First-principles data

PET-MAD-S 1.6 (machine-learned potential) predicts that a neutral Ta vacancy (VTa) (13-fold site) in Ta5As4 (space group I4/m, no. 87) (As-rich limit, 27-atom supercell) has a formation energy of 0.88 eV. PET-MAD-S 1.6 (machine-learned potential) predicts that a neutral Ti vacancy (VTi) in Ti2AlN MAX phase (32-atom supercell, elemental reference states) has a formation energy of 3.41 eV.